Simulation summary

Compound  Symmetry  System  Functional  Remark  Substitution energy [eV]
monoclinic Au5Ag2Zn5  C2/m  gold-site cadmium (CdAu) (next to 4 Ag, 2 Au and 6 Zn), 1 in 15  r2SCAN+SOC  doubtful: it includes the strain energy of another functional's geometry  0.46
triclinic Re2SSe3  P-1  selenium-site bromine (BrSe) (site 2 of 3), 1 in 18  rev-vdW-DF2  doubtful: it includes the strain energy of another functional's geometry  0.77
orthorhombic PtSi  Pnma  platinum-site rhenium (RePt), 1 in 16  BEEF-vdW  -  0.54
tetragonal Ni4GeSi  P4mm  nickel-site platinum (PtNi) (12-fold site), 1 in 16  SCAN+rVV10  doubtful: it includes the strain energy of another functional's geometry  0.09
tetragonal SrMgIn2Al  I-4m2  magnesium-site cadmium (CdMg), 1 in 5  r2SCAN meta-GGA  -  0.14
Rb2PdF5  P4/mmm  Br substituting for F (6-fold site), 1 in 20  r2SCAN meta-GGA  -  2.42
rhombohedral InAl2BP4  R3m  aluminum-site tin (SnAl) (site 1 of 2), 1 in 8  OFR2  -  2.04
monoclinic Pt5Ni3Cu8  C2/m  platinum-site gold (AuPt) (site 1 of 3), 1 in 15  PET-OMat-S (machine-learned potential)  -  0.45
1T-VS2  -  sulfur-site tin (Sn_S), 1 in 18  DFT-LDA  doubtful: it includes the strain energy of another functional's geometry  2.38
tetragonal RaCdSbF  P4/nmm  antimony-site selenium (SeSb), 1 in 8  r2SCAN+rVV10+SOC  doubtful  -0.67
chalcopyrite CdGeAs2  I-42d  Sb substituting for As, 1 in 16  DFT (PBEsol)  -  0.37
monoclinic YAg7Al5  C2  aluminum-site silicon (SiAl) (next to 6 Ag and 4 Al), 1 in 10  SevenNet-0 (machine-learned potential)  -  0.56
TiCoSi  P-62m  Ta substituting for Ti, 1 in 9  r2SCAN+SOC  -  0.49
tetragonal BaTiO3  P4mm  barium-site calcium (CaBa), 1 in 8  r2SCAN meta-GGA  -  0.27
monoclinic AgCd2GaS2Se2  Cm  selenium-site bismuth (BiSe) (next to 3 Cd and 1 Ga), 1 in 8  r2SCAN+D3(BJ)-ATM  doubtful: it includes the strain energy of another functional's geometry  2.49
LaRh3  C2/m  Pt substituting for Rh (site 3 of 3), 1 in 27  DFT (PBEsol)  -  -0.76
trigonal Pd2AgS3  P-3m1  sulfur-site tellurium (TeS), 1 in 18  r2SCAN meta-GGA  -  0.38
Cr3Si-type Mo3Si  -  molybdenum-site gadolinium (GdMo), 1 in 24  HSE06 hybrid DFT  doubtful: it includes the strain energy of another functional's geometry  2.41
Ga7AlP2As6  R3m  Si substituting for Ga (site 6 of 7), 1 in 21  SevenNet-0+D3(BJ) (machine-learned potential)  -  0.55
rock-salt MgSe  -  magnesium-site calcium (CaMg), 1 in 27  DFT (PBEsol)  -  -1.39
hexagonal BaMnCO3F2  P63/m  oxygen-site chlorine (ClO), 1 in 18  HSE06 hybrid DFT  -  4.78
tetragonal Ba3SiO5  I4/mcm  silicon-site nickel (NiSi), 1 in 4  r2SCAN meta-GGA  -  8.32
hexagonal Mn2Ge  P63/mmc  germanium-site zinc (ZnGe), 1 in 12  PET-OMat-S (machine-learned potential)  -  0.56
tetragonal CdHg3Se4  I-42m  cadmium-site gallium (GaCd), 1 in 4  r2SCAN+SOC  doubtful: it includes the strain energy of another functional's geometry  0.45